Calculated properties

1. S1 Ti1, slab cut parallel to the (11-20) plane, thickness t ≈ 8 Å: BLYP workfunction 3.37 eV
2. Zr3CN2 [Immm], (010) surface, 9.3 Å film: PBE workfunction 2.53 eV
3. D022 VAl3, tantalum at the vanadium position, dopant: Ta, 20%: r2SCAN+SOC density of electronic states g(E) within roughly 0.4 eV on either side of the Fermi level 0.192 states/eV per atom
4. Au1 Ga1 Li1 [F-43m], (1 1 0) surface plane, slab thickness = 14.9 Å: PBE+D3(BJ) (remark: doubtful: it includes the strain energy of another functional's geometry) surface energy per unit area 0.98 J m⁻²
5. Al2 As4 In3 Sb1 [Cm]: PBEsol bulk elastic modulus 59 GPa
6. CdS, (11-20) film, about 8 Å thick, with Te for the outermost S: HSE03 calculated band-gap energy 2.48 eV
7. Al1 Cr1 Mn1 Sb1 [P21]: PET-OMat-S (machine-learned potential) lowest zone-centre optic mode frequency (negative when imaginary) 97.47 cm⁻¹
8. V5B2Si [I4/mcm], Nb substituting for V (14-fold site), 10% Nb: vdW-DF2 density of electronic states g(E) within roughly 0.4 eV on either side of the Fermi level 0.528 states/eV per atom
9. Al2NP [R3m], (11-20) surface, 6.9 Å film: HSE06 calculated band-gap energy 2.20 eV
10. BSbO4 [I41/amd], Mo substituting for Sb, 12.5% Mo: B3LYP calculated highest occupied to lowest unoccupied eigenvalue gap 2.153 eV, total magnetic moment per cell 0.998 μ_B, highest spin moment of any atom 0.841 μ_B
11. vacancy-ordered double perovskite Rb2SnBr6 [Fm-3m], (111) surface, 6.1 Å film: rSCAN IP 6.74 eV
12. Mo1 N1 [P63/mmc], (11-20) surface plane, slab thickness = 5.7 Å: MACE-MPA-0 (machine-learned potential) surface energy per unit area 1.88 J m⁻²